compound & system & functional & remark & ΔQ in the one-dimensional configuration coordinate diagram (+2/+1) [amu^½ Å] & maximum ionic displacement between the +2 and +1 charge states [Å] \\
\hline
m-hafnium(IV) oxide & Se_O center, on the O site with 3 Hf neighbours at a mean 2.08 Å, net spin 0 μB at charge +2 and 1 μB at charge +1 & DFT-r2SCAN & it has rearranged away from the named sites; one charge is never the lowest (negative U) & 5.35 & 0.41 \\